Crystal; Symmetry; System; Method; Density of states within about 0.4 eV of the Fermi level [states/eV per atom]
Pt4SSe4Te3; Cm; neutral Se vacancy (site 4 of 4), 24-atom cell; r²SCAN+rVV10; 0.297
CuO; P4/nmm; -; LDA; 0.513
Cu3SbSe4; Pmm2; -; PBEsol; 0.518
La3Rh2; R-3; neutral Rh vacancy, 30-atom cell; BEEF-vdW; 0.908